Simulation summary

Compound	Case	Theory	Remark	Result
interstitial B at the coincidence interface of tetragonal MoSi2(110) with TiN(001)	one solute atom per 1.06 nm², matched at 6:12 surface cells, rotated by 1.7°, TiN strained by 2.7% and -3.8%	r2SCAN	not checked against measurements; an idealized interface, with no sites tried inside the TiN	ΔE_FS of an interstitial solute, bulk MoSi₂ site to MoSi₂ fracture surface (negative if bound) -1.58 eV
CH₃CH₂I adsorbed on the Ru(0001) surface precovered with 2.9 × 10^14 CH₂CHCH₂/cm²	1.02 nm² surface supercell	rev-vdW-DF2	-	net adsorbate charge (Bader partitioning of the electron density) -0.03 e; work function shift upon adsorption -0.32 eV; top harmonic vibrational frequency of the adsorbed species 3068 cm-1